Simulation summary

Sr3Fe2TiO9 (P-3m1) / r2SCAN+U / magnetization: 0.54 T / spin polarization at EF: 59 %
ordered TiPdAuIn0.5Al0.5 (P-4m2) / r2SCAN meta-GGA / magnetization: 0.048 T / spin polarization at EF: -9 %
Na2Tl3RuO6 (C2/m) / r2SCAN meta-GGA / magnetization: 0.084 T / spin polarization at EF: 47 %
Co2Ni3Pt4 (C2/m) / r2SCAN meta-GGA / magnetization: 0.80 T / spin polarization at EF: -62 %
(NH4)2Cu2P6O18·8H2O (P-1) / r2SCAN+U+rVV10 / magnetization: 0.043 T
LuNiO3 (Imma) / r2SCAN+U / magnetization: 0.22 T / spin polarization at EF: 100 %
CaCoZnP (P4/nmm) / r2SCAN meta-GGA / magnetization: 0.075 T / spin polarization at EF: 33 %
Tl2MgRh3F12 (R-3m) / r2SCAN meta-GGA / magnetization: 0.041 T / spin polarization at EF: 100 %
GaAl2CrS6 (C2/c) / r2SCAN meta-GGA / magnetization: 0.18 T
SrBe2MnF8 (C2/m) / r2SCAN+U / magnetization: 0.37 T
Sr2CeCrO6 (P21/c) / r2SCAN+U / magnetization: 0.17 T
Sr2PuZrN4 (P2/m) / r2SCAN meta-GGA / magnetization: 0.38 T
AcFePuO6 (P312) / r2SCAN+U / magnetization: 0.60 T
TiVMoAl (F-43m) / r2SCAN meta-GGA / magnetization: 0.032 T / spin polarization at EF: -18 %
MoCo (R-3m) / r2SCAN meta-GGA / magnetization: 0.52 T / spin polarization at EF: -4 %
Fe3Pt (I4/mmm) / r2SCAN meta-GGA / magnetization: 2.07 T / spin polarization at EF: -60 %; vs experiment: Fe3Pt (Cu3Au (L1_2) type, ordered, Pm-3m): saturation moment per atom 2.2 μB (extrapolated to 0 K, magnetization)
Hf3NbV8 (R3m) / r2SCAN meta-GGA / magnetization: 0.17 T / spin polarization at EF: -14 %
Ce4Mo4Al7C3 (P-1) / r2SCAN meta-GGA / magnetization: 0.095 T / spin polarization at EF: 29 %
CrAl7 (Fm-3m) / r2SCAN meta-GGA / magnetization: 0.33 T / spin polarization at EF: 12 %
MnSc3Se6 (R-3) / r2SCAN meta-GGA / magnetization: 0.19 T
InCrAsO6 (P42nm) / r2SCAN+U / magnetization: 0.25 T
CrPd8Au2 (C2/m) / r2SCAN meta-GGA / magnetization: 0.18 T / spin polarization at EF: 49 %
C18H10Cl8CuF4N2S2 (P-1) / r2SCAN+rVV10 / magnetization: 0.019 T
Cr3Mn (P4/mmm) / r2SCAN meta-GGA / magnetization: 0.19 T / spin polarization at EF: 40 %